First-principles data

Calculations on ordered In$_{0.5}$Al$_{0.5}$Bi (space group P$\bar{4}$m2, No. 115) (+0.8% biaxial strain in the (001) plane) with PBE yield an atomic volume of 36.9 Å^3/atom. With r²SCAN, we obtain for HfSn$_3$O$_8$ (space group I$\bar{4}$2m, No. 121) (at 7.5 GPa) a calculated band-gap energy of 2.73 eV.